Computed values

With PBE0, we obtain for stannite-type Zn2CuGaSe4 an atomic volume of 22.6 Å³/atom. Calculations on a neutral Y vacancy (next to 4 Pd and 4 Zn) in Y3Pd2Zn (P-3m1) (36-atom cell) with GGA-PBEsol yield a mean density of states in a window of roughly ±0.4 eV centred on EF of 0.711 states/eV per atom.